Simulation summary

compound, system, theory, remark, result
adsorbate-free 2×1-reconstructed Si(001) surface in a 4-dimer simulation cell, "reaction AsH3(g) → AsH2* + H* (dissociative adsorption) at the two atoms of one dimer (bare Si and bare Si), cell cross-section 1.18 nm² parallel to the surface", transition-state theory on r2SCAN+rVV10, this method missed its lab check on barriers, log10 of the rate coefficient in s⁻¹ for crossing the barrier out of the adsorbed state at 1000 °C 10.6
otherwise pristine Si(001)-2×1 surface except for one P atom located just underneath the site, "reaction PH2* → PH* + H* (decomposition of an adsorbed fragment; the group's H moves to a surface Si atom that is two bonds from its site, and its P atom bonds to a surface Si atom that is two bonds from its site) at the two atoms of one dimer (Si-PH2 and Si-H), cell cross-section 2.36 nm² parallel to the surface", transition-state theory on RPBE//r2SCAN+rVV10, r2SCAN+rVV10 missed its lab check on barriers; a bare dimer is flat rather than buckled in some state, log10(k/s⁻¹) at 400 °C 6.9; log10(k/s⁻¹) at 600 °C 8.2; log10(k/s⁻¹) at 800 °C 9.0; log10(k/s⁻¹) at 1000 °C 9.6
"silanol-terminated SiO2(101) in the α-cristobalite structure, αOH = 4.9 OH/nm² (single silanols only)", "reaction O-MoCl3(OH)* + H2O → O-MoCl2(OH)2* + HCl (co-reactant's ligand exchange; following O-H* + MoCl5 → O-MoCl4* + HCl and then O-MoCl4* + H2O → O-MoCl3(OH)* + HCl; the grafted Mo is bonded to one O of the surface), cell cross-section 1.63 nm² parallel to the surface", transition-state theory on rev-vdW-DF2//r2SCAN+rVV10, r2SCAN+rVV10 missed its lab check on barriers; the products lie above the transition state, log10 of the rate coefficient in s⁻¹ for crossing the barrier out of the adsorbed state at 400 °C 6.6
otherwise clean Ge(001)-2×1 under −3.0% in-plane strain, "reaction H* + H* → H2(g) (recombinative desorption) at neighbouring atoms of two dimers in one row (Ge-H and Ge-H), cell cross-section 2.41 nm² parallel to the surface", transition-state theory on r2SCAN+rVV10, "this method missed its lab check on barriers; a state with two lone dangling bonds may have a lower, spin-polarized form", log10(k/s⁻¹) at 300 °C -1.6; log10(k/s⁻¹) at 400 °C 0.8; log10(k/s⁻¹) at 500 °C 2.5
clean Sb-terminated Si(001)-(2×1), "reaction Si (adatom) + Sb (top layer) → Si (top layer) + Sb (adatom) (an adatom's exchange into the top layer), cell cross-section 2.36 nm² parallel to the surface", transition-state theory on HSE06-D3(BJ)//r2SCAN+rVV10, not checked against measurements, log10(k/s⁻¹) at 400 °C 5.7; log10(k/s⁻¹) at 600 °C 7.3; log10(k/s⁻¹) at 800 °C 8.3; log10(k/s⁻¹) at 1000 °C 8.9
bare hexagonal La2O3(0001), "reaction HfCl4 → HfCl3* + Cl* (dissociative adsorption), cell cross-section 1.20 nm² parallel to the surface", transition-state theory on RPBE//r2SCAN+rVV10, r2SCAN+rVV10 missed its lab check on barriers; a lower path may exist; the saddle may be that of another motion, log10 of the rate coefficient in s⁻¹ for crossing the barrier out of the adsorbed state at 100 °C 8.0; log10 of the rate coefficient in s⁻¹ for crossing the barrier out of the adsorbed state at 200 °C 8.9; log10 of the rate coefficient in s⁻¹ for crossing the barrier out of the adsorbed state at 300 °C 9.5; log10 of the rate coefficient in s⁻¹ for crossing the barrier out of the adsorbed state at 400 °C 9.9
"Si(001)-(2×1):H surface, apart from the reacting sites", "reaction SiH2Cl2(g) → SiH2Cl* + Cl* (dissociative adsorption) at the two atoms of one dimer (bare Ge and bare Ge), cell cross-section 2.36 nm² parallel to the surface", transition-state theory on ωB97M-V//r2SCAN+rVV10, r2SCAN+rVV10 missed its lab check on barriers, log10 of the rate coefficient in s⁻¹ for crossing the barrier out of the adsorbed state at 800 °C 9.9; log10 of the rate coefficient in s⁻¹ for crossing the barrier out of the adsorbed state at 1000 °C 10.2
otherwise clean GaAs(001)-c(4×4)α, "reaction C2H5* → H* + C2H4(g) (β-hydride elimination; the group's β H atom goes to a surface Ga atom that is two bonds from its site) at the two atoms of one dimer (Ga-C2H5 and bare As), middle dimer of the dimer group, 1.28 nm² slab cell", transition-state theory on HSE06-D3(BJ)//r2SCAN+rVV10, not checked against measurements; a lower path may exist; its electronic state is in doubt; the products lie above the transition state, log10(k/s⁻¹) at 400 °C 0.6; log10(k/s⁻¹) at 550 °C 2.9; log10(k/s⁻¹) at 700 °C 4.5